Simulation summary

BaNdGaO4 [P212121], Mg on Nd's site by r2SCAN with HSE06 band edges (remark: further charges may be stable) => E_ZPL (electron capture, initial charge 0) 4.37 eV, relaxation energy for electron capture in charge state 0 1.40 eV, mean phonon energy ħω for electron capture at q = 0 50 meV, lower limit of the Huang-Rhys parameter for electron capture at q = 0 27.8, classical energy barrier to non-radiative electron capture by the defect in charge state 0 1.57 eV, free-to-bound emission peak (radiative electron capture, initial q = 0) 2.97 eV
zinc-blende magnesium sulfide, O(S) by r2SCAN with HSE06 band edges => E_ZPL (electron capture, initial charge +1) 4.11 eV, relaxation energy for electron capture in charge state +1 0.68 eV, mean phonon energy ħω for electron capture at q = +1 36 meV, lower limit of the Huang-Rhys parameter for electron capture at q = +1 18.9, classical energy barrier to non-radiative electron capture by the defect in charge state +1 4.37 eV, free-to-bound emission peak (radiative electron capture, initial q = +1) 3.44 eV
PZT 40/60 (100) [Pmm2, no. 25], Zr2Ti3O10-terminated, with Pb5O5 beneath, from the bulk band edges by DFT (r2SCAN) => E_vac − E_VBM 5.56 eV
2H-tungsten diselenide [P6_3/mmc, no. 194], Sb(Se) by r2SCAN+rVV10 with HSE06 band edges => (0/-) level relative to the valence band maximum 0.09 eV, (0/-) level's depth below the conduction band minimum 1.41 eV